* hexagonal La2O3 [P-3m1], Cu on La's site, charge -1, spin 1/2, about Cs symmetry, nucleus: La with 7 O at 2.35 to 2.77 Å, 3.31 Å from the atom with the most spin, mean of 2 alike: DD-PBE0 on HSE06 geometries (remark: hardly checked against measurements for such a metal; the isotropic part lacks core polarization) isotropic ¹³⁹La hyperfine coupling a -4.89 MHz, axial ¹³⁹La hyperfine coupling b (A∥ = a + 2b) 0.81 MHz